Task: estimate the BEEF-vdW result for AgCu₄ (P4/mmm).
Answer: electronic DOS in a window of about ±0.2 eV centered on the Fermi energy 0.293 states/eV per atom